{"formula": "ScGe", "sg": "Cmcm", "case": "(001) surface, 16.8 Å film", "xc": "PET-OMat-S (machine-learned potential)", "surface energy per unit area [J m⁻²]": 1.16}
{"formula": "LaIn₃(111) surface", "sg": "#221", "case": "8.3 Å thin film", "xc": "DFT-PBE", "surface energy per unit area [J m⁻²]": 0.71}
{"formula": "AlB2-type ScB₂(112̄0) surface", "sg": "#191", "case": "9.4 Å thin film", "xc": "DFT-PBEsol", "surface energy per unit area [J m⁻²]": 3.27}
{"formula": "Mo2C", "sg": "Pbcn", "case": "(001) surface, 10.4 Å film", "xc": "DFT (LDA)", "surface energy per unit area [J m⁻²]": 3.83}